Simulation summary

| crystal | case | method | DOS near E$_F$ (about ±0.2 eV) [states/eV per atom] | mean Fermi speed [10⁵ m/s] | E$_{strained}$ − E$_{unstrained}$ [meV/atom] | average in-plane stress (tensile positive) [GPa] |
|---|---|---|---|---|---|---|
| rock salt zinc monoselenide | +3% equibiaxial strain in (001), other strain components zero | DFT-r2SCAN | 0.297 | 3.905 | 17.40 | 4.541 |